Simulation summary

Within MACE-MPA-0 (machine-learned potential), CaZr2SeO8 (space group Cmmm) (on the lattice of CaZr2TeO8) is found to have a lowest optical phonon at the zone centre (negative if imaginary) of 79.84 cm⁻¹.